When Ru substituting for Al at the coincidence interface of Al3Sc(111) with Ru(0001) (replacing the most compressed Al, coverage one solute atom per 0.87 nm², 3:13 matching of surface cells, rotation 16.1°, Ru strain 2.7% and 2.7%) is calculated with DFT-r2SCAN (remark: not checked against measurements; an idealized interface, with no sites tried inside the Ru), the energy change on moving the solute from a substitutional site in bulk Al₃Sc to the segregation site is 0.63 eV.